Calculated properties

Within scalar-relativistic r²SCAN, an isolated Kr⁰–Tc⁰ atom pair (lowest-lying electronic state obtained) is found to have a HOMO eigenvalue at an interatomic distance of 2.2 Å of -3.78 eV, a HOMO eigenvalue at an interatomic distance of 2.4 Å of -3.61 eV, a HOMO eigenvalue at an interatomic distance of 2.6 Å of -3.47 eV, a HOMO eigenvalue at an interatomic distance of 2.8 Å of -3.42 eV and a HOMO eigenvalue at an interatomic distance of 3 Å of -3.42 eV.
gaseous La(SiH3)Cl2 (name: dichloro(silyl)lanthanum) was studied in ωB97M-V//ωB97X-D3(BJ), where its rms radius of the hole orbital for vertical ionization equals 1.8 Å.
Cl on O's site in amorphous InGaZnO4 (charge -1, as a chloride ion, with two electrons trapped near it, with Cl bonded to Zn at 2.44 Å, Ga at 2.45 Å, In at 2.70 Å, In at 2.71 Å) was studied in DFT (r2SCAN) (remark: a learned potential made the glass; in a larger cell the conduction band may take its electrons), where its maximum harmonic wavenumber ν̃_max of the defect atoms, host held fixed equals 292 1/cm and its Bader charge q_Bader of that Cl equals -0.68 e.
the GeHI⁻ + I dissociation channel of electron attachment to an isolated GeHI2 molecule was studied in CCSD(T)//ωB97X-D3(BJ) (remark: not checked against measurements), where its thermodynamic threshold energy at 0 K equals -0.20 eV.
Within rev-vdW-DF2, SiH3Br adsorbed on Si-terminated TiSi(210) (axes b < c < a) (remark: this method missed its lab check on binding energies) is found to have a harmonic Gibbs free energy of adsorption at 10 Pa and 200 °C of -0.35 eV, a harmonic Gibbs free energy of adsorption at 10 Pa and 300 °C of -0.09 eV and a harmonic Gibbs free energy of adsorption at 10 Pa and 400 °C of 0.16 eV.
Within scalar-relativistic CCSD(T), an isolated pair of neutral O and Mg atoms (lowest electronic state found, relative to the separate atoms) (remark: not checked against measurements) is found to have an interaction potential at an internuclear distance of 0.1 Å of 7349.4 eV, an interaction potential at an internuclear distance of 0.125 Å of 5157.5 eV, an interaction potential at an internuclear distance of 0.15 Å of 3806.5 eV, an interaction potential at an internuclear distance of 0.2 Å of 2303.6 eV, an interaction potential at an internuclear distance of 0.25 Å of 1509.2 eV and an interaction potential at an internuclear distance of 0.3 Å of 1022.3 eV.
gaseous BHEt (name: ethylhydridoboron) was studied in CCSD(T)//ωB97X-D3(BJ), where its first adiabatic ionization energy equals 6.86 eV.
Within r²SCAN+rVV10, one Ir atom on suspended single-layer 1H-WS2 containing one W vacancy (in its adsorbed configuration) (remark: this method missed its lab check) is found to have an absolute out-of-plane displacement from the sheet mid-plane of 0.25 Å.
the gas-phase reaction WCl5 + Si(OH)(CH3)(OSiH3)2 → W(OSi(CH3)(OSiH3)2)Cl4 + HCl (second reactant: a molecular model of a silanol beside a methyl; surface modeled: a low-k organosilicate) was studied in transition-state theory with Eckart tunneling on ωB97M-V//ωB97X-D3(BJ) (remark: not checked against measurements; overstated, as the saddle lies below the reactants; strong spin-orbit coupling is left out), where its log₁₀ of the second-order rate constant (cm³ molecule⁻¹ s⁻¹) in the infinite-pressure limit at 100 °C equals -14.0, its log₁₀ of the second-order rate constant (cm³ molecule⁻¹ s⁻¹) in the infinite-pressure limit at 200 °C equals -14.6, its log₁₀ of the second-order rate constant (cm³ molecule⁻¹ s⁻¹) in the infinite-pressure limit at 300 °C equals -14.9 and its log₁₀ of the second-order rate constant (cm³ molecule⁻¹ s⁻¹) in the infinite-pressure limit at 400 °C equals -15.1.
interstitial O near the interface of amorphous HfO2 on amorphous InGaZn4O7 (4.3 Å into the amorphous HfO2 from interface 1, bonded to 2 Hf + 1 O at charge +2, bonded to 3 Hf at charge -2) was studied in hybrid DFT (HSE06) (remark: one site in one model; a metastable level; the glass itself may hold the carrier; not converged with the cell's size; this method missed its lab check; includes rebonding), where its vertical CTL (-1 → -2) referenced to the VBM of a-InGaZn4O7 equals 3.11 eV, its Franck-Condon relaxation energy in charge state -2 after the vertical transition from -1 equals 1.63 eV and its offset ΔQ of the potential energy minima in the configuration coordinate diagram, -1/-2 equals 6.5 amu^½ Å.
monoclinic (P21/c) Hf0.5Zr0.5O2 with Gd on 6.25% of the cation sites and compensating vacancies on 1.56% of the O sites (clamped to the polar phase's (001) plane at +1% biaxial strain, in its own lowest orientation, one quasi-random Hf15Zr15Gd2O63 cell) was studied in r²SCAN+rVV10 (remark: not checked against measurements), where its short lattice constant of the pseudocubic cell equals 5.108 Å, its pseudocubic lattice parameter b_pc, with a_pc ≤ b_pc ≤ c_pc equals 5.261 Å and its longest edge of the pseudocubic cell equals 5.321 Å.
An O atom (neighbours Zn at 1.99 Å (which has 4 O), In at 2.06 Å (5 O), In at 2.18 Å (6 O); 2.84 Å from the defect) at an O vacancy holding one H (charge -1; as H on metal; the missing O was bonded to 2 In and 2 Zn; nearest metals Zn at 1.5 Å, In at 2.1 Å, In at 2.2 Å, Zn at 2.4 Å and In at 3.4 Å) in amorphous mixed oxide of indium, gallium and zinc in the atomic proportions 2:1:1 was studied in DFT (r2SCAN) (remark: such values missed their lab check; a learned potential made the glass; it may ionize in a larger cell; metals trap two of the electrons, and in HSE06 such forms are almost never as stable as charge +1; the sign means little, as η is near 1), where its nuclear quadrupole coupling constant C_Q of ¹⁷O equals -5.37 MHz and its asymmetry parameter η of the electric field gradient tensor equals 0.98.